## ordered Hf0.75Ti0.25 [P6_3/mmc, No. 194]
DFT (r2SCAN) results
remark: metallic, and in good metals electrons carry most of the heat
B/G: 1.90
longitudinal elastic wave velocity (vl): 4.06 km/s
transverse sound velocity: 2.26 km/s
average acoustic velocity: 2.51 km/s
θ_Debye: 271 K
minimum lattice thermal conductivity κ_min: 0.62 W/mK